Calculated properties

At the HSE06 hybrid DFT level, the Li$_\text{Ga}$-Si$_\text{Ga}$ associate in beta-Ga$_2$O$_3$ (C2/m) (charge 0, spin 1/2, on the Ga site with 4 O at a mean 1.84 Å and the Ga site with 4 O at a mean 1.84 Å, about C1 symmetry, nucleus: Ga with 4 O at 1.81 to 1.89 Å, 1.89 Å from the atom with the most spin) shows a quadrupole coupling eQVzz/h of ⁶⁹Ga of -24.8 MHz, a field-gradient asymmetry η of 0.73, a net spin on the atom (in its Voronoi cell) of -0.006 electrons, a net s spin on the atom (in its PAW sphere) of -0.005 electrons, a net p spin on the atom (in its PAW sphere) of -0.010 electrons and a net d spin on the atom (in its PAW sphere) of 0.005 electrons.
According to r2SCAN on HSE06 geometries, Cd on Ga's site next to Mn on Ga's site in wurtzite GaN (P63mc) (charge +1, spin 1, about Cs symmetry, nucleus: Ga with 4 N at 1.88 to 2.05 Å, 3.26 Å from the atom with the most spin, mean of 2 alike) has a quadrupole coupling eQVzz/h of ⁶⁹Ga of 27.6 MHz and a net spin on the atom (in its Voronoi cell) of 0.008 electrons.